Computed values

Q: What does GGA-PBEsol give for Co3Ni4Cu (P3m1) (-1% biaxial strain in the (10-10) plane)?
A: The density of states within about 0.2 eV of the Fermi level is 1.119 states/eV per atom, the spin polarisation near the Fermi level is -71.18 %, the largest spin moment on one atom is 1.673 μB, the energy relative to the unstrained cell is 2.725 meV/atom and the mean in-plane stress, positive in tension is -4.170 GPa.

Task: estimate the r²SCAN result for BaSnSO₆ (F4̄3m, no. 216) (remark: doubtful).
Answer: density of states within about 0.2 eV of the Fermi level 0.169 states/eV per atom

Q: What does GGA-PBEsol give for ordered Sn₀.₅Ge₀.₅ (R3̄m, no. 166) (-1.5% biaxial strain in the (0001) plane) (remark: doubtful: the k-mesh, or the interpolation on it, may be too coarse)?
A: The density of states within about 0.2 eV of the Fermi level is 0.050 states/eV per atom.

Q: What does DFT-LDA give for FeNiB (Ima2, no. 46)?
A: The density of states within about 0.2 eV of the Fermi level is 0.828 states/eV per atom, the spin polarisation near the Fermi level is -33.68 % and the largest spin moment on one atom is 1.635 μB.

Q: What does rSCAN give for ordered InTe₀.₅S₀.₅ (R3̄m, no. 166)?
A: The density of states within about 0.2 eV of the Fermi level is 0.506 states/eV per atom and the mean Fermi velocity is 6.893 10⁵ m/s.

Task: estimate the GGA-PBEsol result for WMo2 (Fmmm) (+1% uniaxial strain along [001]).
Answer: density of states within about 0.2 eV of the Fermi level 0.541 states/eV per atom, mean Fermi velocity 7.776 10⁵ m/s, energy relative to the unstrained cell 1.383 meV/atom and uniaxial stress, positive in tension 3.221 GPa

Task: estimate the AM05 result for scandium monotelluride (P6₃/mmc, no. 194) (remark: doubtful: the average over energy may be far from the value at the Fermi level itself, and can even change the other way).
Answer: density of states within about 0.2 eV of the Fermi level 0.567 states/eV per atom

Task: estimate the GGA-PBEsol result for TaWCu6 (P-6m2).
Answer: density of states within about 0.2 eV of the Fermi level 0.762 states/eV per atom